First-principles data

TASK predicts that V_O + 2 H near the a-HfO2/a-In2O3 interface (1.3 Å into the amorphous In2O3 from interface 1) (remark: one site in one model; the glass itself may hold the carrier; the passivant doesn't stay bonded at the defect; a nearby site is lower; a lower state of another sort isn't counted; the same calculation in HSE06 missed its lab check) has a transition level above valence band of amorphous In2O3 (+4/+2) of 1.80 eV.